First-principles data

* B2 Mn1 Mo2(211) surface (P4/mbm): r²SCAN work function Φ 4.39 eV
* Ir2 La6 O1(10-4) surface (P2₁/c): r²SCAN (remark: perhaps lowered by a distortion) surface formation energy 0.81 J m⁻²
* Al1 In2 Sb3 (I-4m2): r²SCAN+rVV10 formation energy from the elements -0.21 eV per atom
* Ni2 O6 Sb1 Sc1 (R3): r²SCAN formation energy from the elements -2.00 eV per atom
* 1201-type TlSr₂CuO₅: r²SCAN maximum magnetic moment on an individual atom 0.08 μB, magnetisation μ0M 0.01 T, absolute spin polarisation at the Fermi level 31 %
* Cu1 Li1 O1 (I4/mmm): r²SCAN density ρ 4.26 g cm⁻³, cohesion energy 4.07 eV per atom
* As1 Ga1 Y2 (Cmcm): r²SCAN with spin-orbit coupling E_inv (r2SCAN, negative for inverted bands) -2.22 eV
* Mn2 N1 Zn1(021) surface (Cmcm): r²SCAN work function Φ 3.76 eV
* KCu4S3 (P4/mmm): r²SCAN elastic shear modulus 21 GPa, modulus of elasticity 57 GPa
* Li(NH₃)BH₄ (lithium borohydride monoammoniate) (Pnma): the RPA on formation and cohesion (on r²SCAN's orbitals) RPA cohesive energy 3.15 eV per atom, RPA-calculated E_form -0.345 eV per atom
* Heusler Ni₂ZrIn (Fm-3m): PBEsol elastic shear modulus 59 GPa, modulus of elasticity 157 GPa
* TiVO3 (R3c), (0001) surface: r²SCAN (remark: may be polar) surface formation energy 1.71 J m⁻²
* MgHfO₃ (magnesium hafnate) (R-3): HSE06 theoretical direct band gap 6.78 eV
* AgPF6 (Fm-3m): HSE06 theoretical energy gap 5.47 eV
* Mg5Rh6Sb (Immm): r²SCAN cell volume per atom 15.0 Å³/atom
* Co1 Gd2 Sn4 (Pnma): r²SCAN density ρ 8.48 g cm⁻³, decomposition energy ΔEd (compound minus competing phases) 12 meV per atom, cohesion energy 4.20 eV per atom, electronic density of states at the Fermi level N(EF) 0.36 per eV per atom
* holmium gallium garnet (Ho₃Ga₅O₁₂): r²SCAN density ρ 7.51 g cm⁻³, decomposition energy ΔEd (compound minus competing phases) -45 meV per atom
* Mn1 S2 Zn1 (P3m1): r²SCAN formation energy from the elements -1.04 eV per atom
* B2 Cr5 P1 (I4/mcm): r²SCAN formation energy from the elements -0.35 eV per atom
* Fe1 Ga1 Mn1(010) surface (Pnma): r²SCAN work function Φ 4.43 eV
* Ba1 In2 P2 (P6₃/mmc): r²SCAN electronic dielectric permittivity εel (r2SCAN meta-GGA) 10.89
* Se3 Zr2 (C2/m): r²SCAN density ρ 5.99 g cm⁻³, decomposition energy ΔEd (compound minus competing phases) 12 meV per atom, cohesion energy 5.37 eV per atom, electronic density of states at the Fermi level N(EF) 0.50 per eV per atom
* Mo1 N6 Ti5 (C2/m): r²SCAN+DMFT at 600 K magnetic-ion share of the DMFT DOS at the gap edge where that share is smaller (0 if gapless or if a wide band sets the gap) 0.00 %
* As1 La1 Te1 (Pnma): r²SCAN+D4 net spin moment 0.00 μB per atom